At the r2SCAN level, NbRu3 (space group I4/mmm) shows a 400–700 nm absorption cross section per volume of a sphere in water in the small-particle limit of 8.4 μm²/μm³ and a 700–1350 nm absorption cross section per volume of a sphere in water in the small-particle limit of 2.6 μm²/μm³.
At the r2SCAN level, Y4As2PS (space group P2/m) shows a density of electronic states at εF of 0.20 per eV per atom.